DFT results

Calculations on Ge7C (P3m1) (+1.6% biaxial strain in the (0001) plane) with GFN1-xTB (tight binding) yield a volume of 21.9 Å³/atom.
With PET-OMat-S (machine-learned potential), we obtain for MnLi2Sn (Fm-3m) a volume of 16.7 Å³/atom.